hexagonal TiNbAlC [P-6m2], In on the Al site (In_Al) (next to 6 Al and 6 Ti), under +0.5% of biaxial strain in the (0001) plane, 1 in 8; GGA-PBEsol; unit cell dimension a 3.065 Å; lattice parameter c 13.84 Å; doped-site bond distance d_avg, averaged over the 12 nearest neighbours 2.983 Å; relative variation of the volume per atom 0.550 %
Ca2Mg3Si [R-3m], Sb substituting for Si, 1 in 4; GGA-PBE; unit cell dimension a 5.946 Å; lattice parameter c 14.96 Å; doped-site bond distance d_avg, averaged over the 6 nearest neighbours 3.149 Å; relative variation of the volume per atom 2.148 %
PbSnSSe [R3m]; GGA-PBE; unit cell dimension a 4.265 Å; lattice parameter c 21.00 Å; density 6.578 g/cm³; average nearest-neighbor distance 2.958 Å; closest atom–atom distance 2.946 Å
trigonal B2NP [P3m1]; GGA-PBEsol; unit cell dimension a 2.876 Å; lattice parameter c 4.853 Å; density 3.183 g/cm³; average nearest-neighbor distance 1.689 Å; closest atom–atom distance 1.590 Å